Simulation summary

[r2SCAN+SOC] Cs2NaZnF6 [Fm-3m], +1% biaxial strain in the (111) plane, other dimensions held: E_strain = 1.035 meV/atom, mean in-plane stress (negative in compression) = 0.951 GPa
[PET-OMat-S (machine-learned potential)] Heusler MnCo2Si [Fm-3m], -2% biaxial strain in the (111) plane: E_strain = 13.37 meV/atom, mean in-plane stress (negative in compression) = -9.796 GPa
[MACE-MPA-0 (machine-learned potential)] Au4 Ge3 Si1 Y4 [Cm], (010) biaxial strain, ε∥ = +2.4%, ε⊥ = 0: E_strain = 14.35 meV/atom, mean in-plane stress (negative in compression) = 4.336 GPa
[r2SCAN-L] inverse perovskite Ti3AlN, under uniaxial strain of +2.4% in the [001] direction: E_strain = -0.141 meV/atom, σ (uniaxial, tension positive) = 0.746 GPa
[DFT (r2SCAN)] Ag6 Au2 Bi1 [Immm], [100], [001] shear strain component = +0.75%: E_strain = 0.122 meV/atom, stress in shear = 0.273 GPa
[Tersoff (force field)] ordered Ge0.4Si0.6 [Imma], biaxially strained by -2% in the (010) plane: E_strain = 10.53 meV/atom, mean in-plane stress (negative in compression) = -4.125 GPa
[PET-MAD-S 1.6 (machine-learned potential)] As4 Hf1 Pd4 Zr2 [Pm], under uniaxial strain of +2.25% in the [001] direction: E_strain = 3.863 meV/atom, σ (uniaxial, tension positive) = 2.914 GPa
[MACE-MPA-0 (machine-learned potential)] Ir1 Ni5 [P-62m], (0001) biaxial strain, ε∥ = +1.5%, ε⊥ = 0: E_strain = 8.434 meV/atom, mean in-plane stress (negative in compression) = 7.431 GPa
[DFT (PBEsol)] MgCdGe [F-43m], +2.25% uniaxial strain along [111]: E_strain = 1.641 meV/atom, σ (uniaxial, tension positive) = 1.152 GPa
[PET-OMAD-S (machine-learned potential)] Ga2 Hf3 [P4/mbm], biaxially strained by +1% in the (001) plane: E_strain = 1.987 meV/atom, mean in-plane stress (negative in compression) = 1.743 GPa
[EAM (force field)] Co3 Ni3 W2 [R32], biaxially strained by +1.5% in the (0001) plane: E_strain = 4.822 meV/atom, mean in-plane stress (negative in compression) = 4.040 GPa
[MACE-MPA-0 (machine-learned potential)] MnFe2Pd2Ni7 [Pmm2], +3% biaxial strain in the (001) plane: E_strain = 13.57 meV/atom, mean in-plane stress (negative in compression) = 5.407 GPa